Calculated properties

With r2SCAN meta-GGA, we obtain for Ga₂AlB₂P₅ (space group R3m) an electron effective mass of 0.39 m_e.
With DFT (PBEsol), we obtain for ScCuOS (space group R3̄m) an electron effective mass of 1.31 m_e.
Calculations on Rb₂CdF₂Cl₂ (space group I4/mmm) with r2SCAN+D4 yield an electron effective mass of 0.49 m_e.
With r2SCAN+D4, we obtain for CaAsPN₄ (space group Cc) an electron effective mass of 0.61 m_e.
Calculations on LiSbTe₂ (space group P4mm) with BEEF-vdW (remark: doubtful: the gap is so narrow that the bands may be inverted) yield an electron effective mass of 0.08 m_e.
With HSE06 hybrid DFT, we obtain for ordered Sn₀.₅Ge₀.₂₅Si₀.₂₅O₂ (space group Imm2) an electron effective mass of 0.27 m_e.
Calculations on Zn₂ZrO₄ (space group Imma) with DFT (PBEsol) yield an electron effective mass of 0.33 m_e.
Calculations on ordered Sn₀.₂₅Ge₀.₇₅Se₀.₇₅Te₀.₂₅ (space group Pm) with rVV10 (remark: doubtful) yield an electron effective mass of 0.24 m_e.
With rVV10, we obtain for HgSbO2F (space group P21/m) an electron effective mass of 1.12 m_e.
Calculations on MgPb₂SSe₂ (space group Cmc2₁) with DFT (PBEsol) yield an electron effective mass of 0.18 m_e.
Calculations on Ba₂SrPbTeS₃ (space group Pm) with r2SCAN meta-GGA (remark: doubtful) yield an electron effective mass of 0.52 m_e.
Calculations on Cs₂CaGeCl₆ (space group Fm3̄m) with DFT (PBEsol) yield an electron effective mass of 0.53 m_e.
Calculations on Na₂HgGeSe₄ (space group I4̄2m) with r2SCAN meta-GGA yield an electron effective mass of 0.39 m_e.
With DFT-LDA, we obtain for gallium orthovanadate (space group Cmcm) (remark: doubtful) an electron effective mass of 2.52 m_e.
With r2SCAN meta-GGA, we obtain for RbMg₄P₃ (space group P4/mmm) an electron effective mass of 0.39 m_e.
Calculations on ordered Cs₀.₅K₀.₅NaTe (space group P4mm) with r2SCAN meta-GGA yield an electron effective mass of 0.26 m_e.